{"compound": "Pt₂SnS₂Te₂Se₂", "system": "two-dimensional structure", "method": "DFT-HSE06", "remark": "doubtful: it includes the strain energy of another functional's geometry", "alloy formation energy referenced to the corresponding SnPt₂S₂Se₄ and SnPt₂S₂Te₄ sheets [meV per atom]": 3.451}